Computed values

monoclinic Pb$_2$Zr$_3$Se$_8$ (C2/m, #12)
functional: r2SCAN+rVV10
average volume per atom: 28.4 Å^3/atom

orthorhombic ordered La$_2$Se$_{2.5}$S$_{0.5}$ (Immm, #71)
functional: r2SCAN+rVV10
calculated lowest direct bandgap: 1.06 eV